Within r²SCAN+rVV10, XeF2 on the fully Si–H terminated 4H-SiC(0001) surface (coverage 1.02 × 10¹⁴ cm⁻², molecular state) (remark: at best metastable, as a reacted form is lower in r2SCAN+rVV10) is found to have a shortest nonbonded distance from adsorbate Xe to surface H of 3.19 Å and a largest change in Xe-F bond length on adsorption of 0.005 Å.
Within r²SCAN+rVV10, XeF2 adsorbed on Si(110), with one H on each top Si atom (coverage 0.80 per nm², intact) (remark: at best metastable, as a reacted form is lower in r2SCAN+rVV10) is found to have a shortest nonbonded distance from adsorbate Xe to surface H of 3.16 Å and a largest change in Xe-F bond length on adsorption of 0.007 Å.